hexagonal Nb3S4 in P63/m; r2SCAN; v_F (rms) 2.04 10⁵ m/s; ω_p,a 0.86 eV; plasma frequency along the b axis 0.86 eV; unscreened plasma frequency along c 2.73 eV
cubic AlY3O in Pm-3m; r2SCAN; v_F (rms) 4.68 10⁵ m/s; ω_p,a 3.97 eV; plasma frequency along the b axis 3.97 eV; unscreened plasma frequency along c 3.97 eV
cubic Bi4Ba3O12 in Im-3m; r2SCAN; v_F (rms) 8.93 10⁵ m/s; ω_p,a 3.16 eV; plasma frequency along the b axis 3.16 eV; unscreened plasma frequency along c 3.16 eV
rhombohedral Al3AgY2 in R-3m; r2SCAN; v_F (rms) 5.36 10⁵ m/s; ω_p,a 4.42 eV; plasma frequency along the b axis 4.42 eV; unscreened plasma frequency along c 4.85 eV
tetragonal Os5V4Mg in P4/mmm; r2SCAN; v_F (rms) 3.36 10⁵ m/s; ω_p,a 4.62 eV; plasma frequency along the b axis 4.62 eV; unscreened plasma frequency along c 0.77 eV
MAX-phase AlTi2N; r2SCAN; v_F (rms) 4.14 10⁵ m/s; ω_p,a 4.14 eV; plasma frequency along the b axis 4.14 eV; unscreened plasma frequency along c 3.54 eV
tetragonal Al8CoHf2 in P4/mmm; r2SCAN; v_F (rms) 6.20 10⁵ m/s; ω_p,a 5.23 eV; plasma frequency along the b axis 5.23 eV; unscreened plasma frequency along c 2.25 eV
SrCu5P3 in Cmcm; r2SCAN; v_F (rms) 4.44 10⁵ m/s; ω_p,a 4.32 eV; plasma frequency along the b axis 3.42 eV; unscreened plasma frequency along c 2.21 eV